Computed values

NiMgSi (space group P4/nmm), (100)-oriented surface, 9.6 Å thin film / LDA (remark: doubtful: it includes the strain energy of another functional's geometry) / surface energy γ 1.47 J m⁻²
Cs2PdS2 (space group Immm), (010) surface, 14.7 Å film / r2SCAN / surface energy γ 0.48 J m⁻²
CdPb2SeTe2 (space group P3m1), (11-20)-oriented surface, 8.7 Å thin film / BLYP (remark: doubtful: it includes the strain energy of another functional's geometry) / surface energy γ -0.06 J m⁻²
LaFeSi2 (space group Cmcm), (100) surface, 6.2 Å film / r2SCAN / surface energy γ 1.34 J m⁻²
CsKAgSb (space group Ama2), (110) surface, 7.7 Å film / HISS (remark: doubtful: it includes the strain energy of another functional's geometry) / surface energy γ 0.42 J m⁻²
HfCs2Cl4Br2 (space group C2/m), (100)-oriented surface, 6.4 Å thin film / PET-MAD-S 1.6 (machine-learned potential) / surface energy γ 0.13 J m⁻²
LaAu2GaSi (space group P4/nmm), (100) surface, 4.3 Å film / BLYP (remark: doubtful: it includes the strain energy of another functional's geometry) / surface energy γ 0.77 J m⁻²
CeSrN2 (space group R-3m), (10-10)-oriented surface, 10.4 Å thin film / PBEsol / surface energy γ 1.84 J m⁻²
Pt3Co (space group Pmmm), (110)-oriented surface, 8.8 Å thin film / vdW-DF (remark: doubtful: it includes the strain energy of another functional's geometry) / surface energy γ 1.53 J m⁻²
In4CuPd5 (space group P4/mmm), (110)-oriented surface, 4.5 Å thin film / HSE06 (remark: doubtful: it includes the strain energy of another functional's geometry) / surface energy γ 0.95 J m⁻²
MoMg3N3 (space group Cmcm), (001)-oriented surface, 4.4 Å thin film / PET-OMAD-S (machine-learned potential) / surface energy γ 0.86 J m⁻²
Sn4Ir4In2Ba (space group I-42m), (100)-oriented surface, 10.6 Å thin film / HSE06 (remark: doubtful: it includes the strain energy of another functional's geometry) / surface energy γ 1.75 J m⁻²